First-principles data

Task: estimate the r2SCAN+D3(BJ) result for Mg4ZrSnO8 in P2/m.
Answer: ΔH<sub>f</sub> -2.9 eV atom⁻¹

Task: estimate the DFT-r2SCAN result for Hf<sub>2</sub>SSe<sub>7</sub>Ti<sub>2</sub> in P3m1 (biaxially strained by +1% in the (0001) plane).
Answer: calculated bandgap energy 0.1 eV

Task: estimate the EAM (force field) result for WNi3 in Pm-3n.
Answer: V/N 12 Å³/atom

Task: estimate the DFT-PBEsol result for AcCsSeTe in R3m (uniaxial [0001] strain of -2.4%) (remark: without LO-TO splitting).
Answer: highest-frequency Γ mode without LO–TO splitting 127 cm-1